Simulation summary

formula; symmetry; theory; electron effective mass [m_e]
CrTiSi3C5; P3m1; LAK; 0.68